{"formula": "FePtNi2 intermetallic", "sg": "I4/mmm, #139", "case": "(1 0 0) facet, t_film = 3.6 Å", "xc": "DFT-HSE06", "remark": "doubtful: the result may have an error that comes from the set-up or the analysis", "largest on-site spin moment [μ_B]": 3.440}